First-principles data

[PBE] WP (11-20) surface (P-6m2), 11.2 Å slab: work function = 4.49 eV